SrMnIn3 (No. 221) (+2% uniaxial strain along [001]) was studied in r2SCAN+rVV10, where its largest spin moment on one atom equals 3.253 μB.